Computed values

compound; space group; system; method; remark; calculated band gap [eV]; measured
Zr4NO; I41md; -; SCAN+rVV10; -; 0.00; -
Fe3In; Pm-3n; on the lattice of Fe3Cd; v2-sregTM; -; 0.00; -
GaAs; P63/mmc; -; MS2; -; 0.00; GaAs (phase not stated): band gap 1.4 eV (n+ layer, rounded value)
monoclinic C6N6O3; P2_1/c; pressure: 6 GPa; DFT-LDA; -; 3.36; -
orthorhombic O8Sn3Ti; Immm; under biaxial strain of -2% in the (001) plane; HSE06 hybrid DFT; -; 4.09; -
rhombohedral C3HfSiV3; R3m; -; HSE06 hybrid DFT; -; 0.00; -
tetragonal Ge2O7Pb2Zn; P-42_1m; pressure: 6 GPa; HSE06 hybrid DFT; -; 3.33; -
In3Al2As2Sb3; Cm; -2% biaxial strain in the (001) plane; HSE06 hybrid DFT; -; 0.85; -
RhNi6Ag; P4/mmm; on the lattice of RhNi6Cu; optPBE-vdW; -; 0.00; -
GeSiC2; R3m; -; rev-vdW-DF2; -; 0.00; -
La4CoNi3O10; P-1; -; r2SCAN meta-GGA; -; 0.65; -
tetragonal FeNiPt2; P4/mmm; shear strain of +6.75% between the [110] and [001] directions; HSE06 hybrid DFT; -; 0.00; -
orthorhombic selenium (Se); C222_1; uniaxial ε_[100] = +1%, ε⊥ = 0; evGW0@r²SCAN; -; 1.80; unstrained Se (grey (trigonal), P3121): band gap 1.8 eV
tetragonal Co4Mn3Pt; P-4m2; shear strain of +4.5% between the [100] and [001] directions; MN15-L; doubtful; 0.00; -
cubic BeS4Zn3; P-43m; -; DFT (PBEsol); -; 2.77; -
rhombohedral AuPd2Sr4; R-3m; ordered, space group R-3m, 50% unlike pairs; r2SCAN meta-GGA; -; 0.00; -
tetragonal AlGaIr4Ni2; P4/mmm; -; HSE06 hybrid DFT; -; 0.00; -
orthorhombic Ge2Nb2TaV; Immm; lattice parameters set to Zr2TaVGe2 values; optB88-vdW; -; 0.00; -
rhombohedral rubidium lead trichloride (RbPbCl3); R-3c; lattice parameters set to RbPbBr3 values; DD-RSH-CAM; -; 4.79; -
Pt5Ni; P4/mmm; spins alternating (001) planes; HISS; -; 0.00; -
PbO; Fm-3m; on the lattice of BaO; HSE06 hybrid DFT; -; 0.62; unstrained PbO (α-PbO litharge, tetragonal, P4/nmm): band gap 1.92 eV
orthorhombic As2Ba2Ca; Ibam; -; HSE06 hybrid DFT; -; 1.19; -
Ag5PO4F2; Amm2; +3% uniaxial strain along [100], other dimensions held; r2SCAN meta-GGA; -; 0.37; -
tetragonal AuPd2Pt; P4/mmm; under biaxial strain of +1% in the (001) plane; HSE06 hybrid DFT; -; 0.00; -